According to LDA on r²SCAN+rVV10 geometries, an unsupported 6-cation-layer ZrO₂ (100) slab cleaved from the cubic Fm-3m phase (with 1 H2O taken up on each face per 26 Å² cell) (remark: not checked against measurements; the film left that phase as it relaxed, and what it became depends on the search; sensitive to the arrangement of H) has an absolute vacuum-level difference between the two surfaces of 0.00 eV.